rev-vdW-DF2 gives the reaction AlH(iPr-amd)* → AlH* + iPr-amd* on Al/Ni-terminated NiAl(110) (iPr-amd: N,N'-diisopropylacetamidinate) (remark: the saddle has no imaginary mode on a rigid slab) an Al–N distance in the transition state, breaking bond of 3.73 angstrom, a net Bader charge of the adsorbate at the transition state of -0.30 e and a ZPE correction to E_a,fwd of -0.04 eV.